Simulation summary

At the r²SCAN level, Ni substituting for Ru at the Σ5 (310)[001] symmetric tilt grain boundary in CsCl-type RuAl (substituting for Ru 2.5 Å from the boundary plane, one solute atom per 0.84 nm²) (remark: not checked against measurements) shows an energy change on moving the solute from a substitutional site in bulk RuAl to the segregation site of 0.28 eV.
According to r²SCAN, Mn substituting for Ru at the metastable form of the coincidence interface of RuAl(110) with O-terminated α-quartz SiO2(0001) (one solute per 1.26 nm² of interface, lattice-matched at 10:6 surface cells with a 0° twist, mismatch strain of 1.1% and -1% taken up by SiO2) (remark: not checked against measurements; an idealized interface, with no sites tried inside the SiO2; the partner has distorted; the clean interface may be only metastable; the host has moments that may be an artifact; the interface was relaxed in a higher electronic state) has a segregation energy at the most stable site, relative to a substitutional site in bulk RuAl (negative = favorable segregation) of -1.81 eV.
According to RPBE, Ru_Al substitutional defect at the coincidence-site interface of RuAl(110) and cubic (3C) SiC(111) with Si termination (1.64 nm² per antisite atom, 13:20 surface unit cells, rotation angle 16.1°, misfit strains of 0.8% and -1.3% taken up by SiC) (remark: not checked against measurements; an idealized interface, with no sites tried inside the SiC) has a segregation energy at the most stable site, relative to a substitutional site in bulk RuAl (negative = favorable segregation) of -0.73 eV.